Computed values

With a fit to the RPA's screening (on r²SCAN's bands), we obtain for orthorhombic BeSiN2 in Pna21 a screening parameter of 1.49 Å⁻¹.
With the study of a magnetic slab (r²SCAN), we obtain for Tc2FeCo in F-43m a m_surf − m_bulk for the most magnetic element of 0.01 μ_B.
Calculations on a neutral Au vacancy in Au3HfTe4 in P-43m (Au-rich) with r²SCAN+rVV10 yield an E_form of 0.97 eV.
With the study of doping limits (r²SCAN+rVV10, against HSE06's band edges), we obtain for trigonal TmCuSe2 in P3m1, #156 a depth of the n-type pinning level below the bottom of the conduction band of 1.31 eV and an E_pin(p-type) − E_VBM of 0.18 eV.
With r2SCAN, we obtain for Nd2OsSi2 in C2/m (remark: 4f moments left out; the magnetic order is undecided) a net magnetic moment μ of 0.07 μB/atom.
With r2SCAN, we obtain for a (103)-oriented orthorhombic PdZnIn surface in Pnma, #62 a vacuum work function of 4.20 eV.
Calculations on neutral V_{Ba} in trigonal Ba3Si6O12N2 in P-3, #147 (Ba-rich conditions) with r2SCAN yield an E_form of 11.17 eV.
With HSE06, we obtain for monoclinic BaGa2As2 in P2/m, #10 a calculated minimum direct energy gap of 0.55 eV.
Calculations on monoclinic C6H8N4 in P21/c, #14 with HSE06 yield a calculated energy gap of 4.21 eV.
Calculations on hexagonal CaNi6Ge4 in P-6m2, #187 with r2SCAN yield a cell volume per atom of 13.5 Å3/atom.
With GW (G₀W₀@r²SCAN), we obtain for cubic Sc2O3 in Ia-3 a calculated energy gap of 6.48 eV. In the lab, Sc2O3 (Ia-3) shows a band gap of 6.0 eV (cubic).
With r2SCAN, we obtain for LiSrN in P42/mmc a cell volume per atom of 18.0 Å3/atom.